- alpha-tin monosulfide [#62], free-standing 2D crystal, 1 layer thick: optB88-vdW ionization potential 4.88 eV [measured: SnS (Pnma): ionisation energy 4.71 eV (single crystal, 300 K, XPS)]